Calculated properties

We ran HSEsol on the (100) surface of Nb4Au [C2/m] (13.4 Å film) (remark: doubtful: it includes the strain energy of another functional's geometry) and found that its surface energy γ is 3.66 J m-2.